With r2SCAN+rVV10, we obtain for the cesium lanthanum hafnium sulfide Cs3La3HfS8 in R-3m a theoretical bandgap energy of 2.43 eV.